DD-RSH-CAM gives Cu on Ca's site in CaF2 [Fm-3m] (remark: this charge state isn't settled) a d_min(Cu–F), q = +3 of 1.83 angstrom, a copper displacement from the lattice site in the +3 charge state of 0.47 angstrom, a d_min(Cu–F), q = +2 of 1.84 angstrom, a copper displacement from the lattice site in the +2 charge state of 0.54 angstrom, a d_min(Cu–F), q = +1 of 1.87 angstrom and a copper displacement from the lattice site in the +1 charge state of 0.00 angstrom.
HSE06 gives a copper substitutional on aluminum (Cu_Al) in α-AlF3 a d_min(Cu–F), q = 0 of 1.86 angstrom, a copper displacement from the lattice site in the 0 charge state of 0.00 angstrom, a d_min(Cu–F), q = -1 of 1.90 angstrom, a copper displacement from the lattice site in the -1 charge state of 0.00 angstrom, a d_min(Cu–F), q = -2 of 2.09 angstrom and a copper displacement from the lattice site in the -2 charge state of 0.01 angstrom.